DFT results

When BaSrMn2O6 (P4/mmm) is calculated with rSCAN (remark: not the ground state), the total DOS at the Fermi energy is 0.170 states/eV per atom, the spin polarization ratio near the Fermi energy is -52.18 % and the highest spin moment of any atom is 2.771 μB.

We ran GGA-PBE on MnP-type palladium monosilicide (Pnma) and found that its total DOS at the Fermi energy is 0.230 states/eV per atom.